First-principles data

At the r²SCAN level, clinopyroxene ZnSiO3 (C2/c) shows a Frohlich constant for electrons of 2.04, a stabilisation energy of the electron polaron of 137 meV, an electron effective mass including polaronic renormalisation of 0.63 m0, a hole Fröhlich coupling constant of 5.38, a hole polaron binding energy of 386 meV and a ⟨ħω_LO⟩ of 66 meV. According to r²SCAN, LaMgPd (P-62m) has an a-axis resistivity at room temperature of 79 micro-ohm cm and an electrical resistivity along the c axis at room temperature of 48 micro-ohm cm. According to r²SCAN, LaCu2InO4 (P-3m1) has a vibrational frequency with the highest IR intensity of 306 cm-1, a highest infrared intensity among the vibrational modes of 2367 km/mol, a sum of infrared (IR) band intensities of 3945 km/mol and a highest LO frequency of the IR-active modes of 703 cm-1. According to r2SCAN with spin–orbit coupling, Ag2HgGeSe3S (Cm) (remark: The undoped crystal's own electrons and holes change the coefficient by 10 μV/K or more up to 10¹⁹ per cm³ at 600 K and up to 10²⁰ at 900 K, and the second set's often at heavier doping and lower temperature too. Those values, of which some even have their sign reversed, hang on the gap, and on giving electrons and holes the same relaxation time. r2SCAN usually makes a gap too narrow. HSE06 gives these bands a gap of 0.82 eV) has a Seebeck coefficient along the maximum-conductivity direction at zero doping and T = 300 K of -238 μV/K, a Seebeck coefficient along the maximum-conductivity direction at zero doping and T = 600 K of -156 μV/K, a Seebeck coefficient along the maximum-conductivity direction at zero doping and T = 900 K of -120 μV/K, a thermopower S at room temperature (undoped, direction of second-highest electrical conductivity) of -428 μV/K, a thermopower S at 600 K (undoped, direction of second-highest electrical conductivity) of -215 μV/K and a thermopower S at 900 K (undoped, direction of second-highest electrical conductivity) of -142 μV/K. According to r2SCAN+U, SrMo2O2(P2O7)2 (P21/c) has a one-dimensional rms displacement of Sr atoms at 298 K of 0.099 Å, a one-dimensional rms displacement of Mo atoms at 298 K of 0.068 Å, a one-dimensional rms displacement of P atoms at 298 K of 0.075 Å and a one-dimensional rms displacement of O atoms at 298 K of 0.104 Å. At the r2SCAN with spin–orbit coupling level, n-type carriers in Bi2MgTe4 (R-3m) (remark: The undoped crystal's own electrons and holes change the coefficient by 10 μV/K or more up to 10¹⁸ per cm³ at 300 K, up to 10¹⁹ at 600 K and up to 10¹⁹ at 900 K, and the second set's often at heavier doping and lower temperature too. Those values hang on the gap, and on giving electrons and holes the same relaxation time. r2SCAN usually makes a gap too narrow. HSE06 gives these bands a gap of 0.16 eV) shows a S (900 K, doping 1e+18 cm⁻³) of -73 μV/K, a S (900 K, doping 1e+19 cm⁻³) of -115 μV/K and a S (900 K, doping 1e+20 cm⁻³) of -143 μV/K. According to r²SCAN, RhPS (P213) has an elastic stiffness C11 of 386 GPa, an elastic stiffness C12 of 67.7 GPa and an elastic stiffness C44 of 93.5 GPa. According to r²SCAN, Y2GeWO8 (I-4) has a mean atomic volume of 11.9 A^3/atom.